1. tetragonal barium titanate (P4mm, No. 99), Na$_{\mathrm{Ti}}$: HSE06 (remark: the perfect host is probably unstable at 0 K; a charge may not be stable) highest stable charge q 1 e
2. α-Si3N4 (P31c), Nb on Si's site, on the 6c site with 4 N neighbours at a mean 1.74 Å: HSE06 (remark: a further charge may be stable; this method missed its lab check) highest stable charge q 1 e, minimum stable charge state -3 e
3. wurtzite BeO (P63mc), N on O's site: HSE06 (remark: a charge may not be stable; the carriers may be the host's own; not checked against measurements) highest stable charge q 4 e
4. 3C-silicon carbide, Mg$_{\mathrm{Si}}$: DD-RSH-CAM highest stable charge q 1 e, minimum stable charge state -2 e
5. α-quartz germanium dioxide (P3$_{1}$21, No. 152), Zr$_{\mathrm{Ge}}$: r2SCAN with HSE06 band edges highest stable charge q 2 e, minimum stable charge state 0.00 e
6. monoclinic ZrO2 (P21/c), Ti on Zr's site: r2SCAN with HSE06 band edges (remark: a further charge may be stable; this method missed its lab check) highest stable charge q 0.00 e
7. zinc-blende GeSi (F-43m), Pt on Si's site: DD-RSH-CAM highest stable charge q 1 e, minimum stable charge state -1 e
8. zinc oxide, Rh$_{\mathrm{Zn}}$: DD-RSH-CAM (remark: a further charge may be stable) highest stable charge q 3 e, minimum stable charge state 0.00 e
9. polar orthorhombic hafnium oxide (Pca2$_{1}$, No. 29), Cu$_{\mathrm{i}}$: HSE06 (remark: a lower state may be missing; the carriers may be the host's own; a charge may not be stable; a further charge may be stable; this method missed its lab check) highest stable charge q 3 e
10. alpha-germanium telluride (R3m, No. 160), Ni$_{\mathrm{Ge}}$: HSE06 (remark: a charge may not be stable; a further charge may be stable; this method missed its lab check) highest stable charge q 0.00 e, minimum stable charge state -2 e
11. YAG (Y3Al5O12) (Ia-3d), Cl on O's site: r2SCAN with HSE06 band edges (remark: a further charge may be stable; this method missed its lab check) highest stable charge q 1 e, minimum stable charge state 0.00 e
12. Dy2O3 (Ia-3), Ti on Dy's site, on the 8a site with 6 O neighbours at a mean 2.28 Å: DD-RSH-CAM (remark: this method missed its lab check) highest stable charge q 1 e, minimum stable charge state -1 e
13. YAl$_{3}$N$_{4}$ (Cm, No. 8), Sb$_{\mathrm{Al}}$, ordered-alloy cell, site 2a, N coordination number 4, mean interatomic distance to these N atoms 1.96 Å: HSE06 (remark: a further charge may be stable) highest stable charge q 2 e, minimum stable charge state -2 e
14. PZT 50/50 (R3m, No. 160), In$_{\mathrm{Pb}}$, site 3a, first coordination shell 9 × O, average site–O distance 2.77 Å: DD-RSH-CAM (remark: this method missed its lab check) highest stable charge q 1 e, minimum stable charge state -1 e
15. arsenic triselenide (C2/m, No. 12), Zn$_{\mathrm{As}}$, 4i Wyckoff site, 6 Se neighbours, mean distance 2.68 Å: r2SCAN+rVV10 with HSE06 band edges (remark: this method missed its lab check) highest stable charge q 0.00 e, minimum stable charge state -1 e
16. rutile SnO2 (P42/mnm), Ag on Sn's site: HSE06 highest stable charge q 1 e
17. InAl$_{7}$N$_{8}$ (Cm, No. 8), Ru$_{\mathrm{In}}$, chemically ordered alloy: r2SCAN with HSE06 band edges highest stable charge q 3 e
18. cuprite (cuprous oxide), La$_{\mathrm{Cu}}$: r2SCAN with HSE06 band edges (remark: a further charge may be stable) highest stable charge q 2 e, minimum stable charge state 1 e
19. gallium nitride, Na$_{\mathrm{i}}$: r2SCAN with HSE06 band edges (remark: a lower state may be missing) highest stable charge q 1 e, minimum stable charge state 0.00 e
20. c-boron phosphide, Cl$_{\mathrm{P}}$: HSE06 (remark: a further charge may be stable) highest stable charge q 2 e, minimum stable charge state 0.00 e
21. cubic scandium oxide (Ia$\bar{3}$, No. 206), Si$_{\mathrm{i}}$: HSE06 (remark: a lower state may be missing; a further charge may be stable; this method missed its lab check) highest stable charge q 4 e, minimum stable charge state -2 e
22. rhombohedral antimony telluride, Ta$_{\mathrm{Sb}}$: DD-RSH-CAM (remark: a charge may not be stable; a further charge may be stable; this method missed its lab check) highest stable charge q 2 e
23. magnesium oxide, La$_{\mathrm{Mg}}$: r2SCAN with HSE06 band edges (remark: a further charge may be stable; this method missed its lab check) highest stable charge q 1 e, minimum stable charge state 0.00 e
24. silicon, P$_{\mathrm{Si}}$: HSE06 (remark: a further charge may be stable; this method missed its lab check) highest stable charge q 1 e, minimum stable charge state 0.00 e
25. 2H-WS2 (P63/mmc), interstitial Mg: HSE06 (remark: a further charge may be stable; a lower state may be missing; this method missed its lab check) highest stable charge q 2 e, minimum stable charge state 0.00 e
26. alpha-Al2O3 (R-3c), interstitial Au: HSE06 (remark: a lower state may be missing; the carriers may be the host's own; a charge may not be stable; the guest may have taken a host atom's site; a further charge may be stable; this method missed its lab check) highest stable charge q 5 e
27. GeSi$_{3}$ (P$\bar{4}$m2, No. 115), Na$_{\mathrm{Ge}}$, chemically ordered alloy: r2SCAN with HSE06 band edges (remark: a further charge may be stable; this method missed its lab check) highest stable charge q 1 e, minimum stable charge state -1 e
28. aluminum arsenide, Na$_{\mathrm{Al}}$: DD-RSH-CAM highest stable charge q 1 e, minimum stable charge state -2 e
29. indium antimonide, Ge$_{\mathrm{In}}$: HSE06 (remark: this method missed its lab check) highest stable charge q 1 e, minimum stable charge state 0.00 e
30. cubic boron arsenide (F$\bar{4}$3m, No. 216), N$_{\mathrm{As}}$: DD-RSH-CAM (remark: a charge may not be stable) highest stable charge q 0.00 e, minimum stable charge state -1 e
31. ScAl$_{7}$N$_{8}$ (Cm, No. 8), In$_{\mathrm{Al}}$, ordered-alloy cell, site 2a, N coordination number 4, mean interatomic distance to these N atoms 1.91 Å: r2SCAN with HSE06 band edges highest stable charge q 0.00 e
32. adatom of Sn on free-standing puckered monolayer SnSe: HSE06 (remark: a charge is only barely stable) highest accessible stable charge state q 2 e, lowest stable charge state -2 e